Computed values

* VPd3 [P63/mmc]: PET-OMat-S (machine-learned potential) ΔHf -0.25 eV per atom
* Na2LiSbS4 [I-4]: hybrid DFT (HSE06) (remark: doubtful: it includes the strain energy of another functional's geometry) ΔHf -0.87 eV per atom